First-principles data

Formula  Symmetry  Theory  Volume [Å³ per atom]
NiPd2F6  P21  r2SCAN+U  13.0
W2Si  Fddd  DFT-r2SCAN  14.4